At the r²SCAN+rVV10 level, Mg3BiO5 in P-1 (spin-unpolarized) shows an average volume per atom of 11 Å3/atom.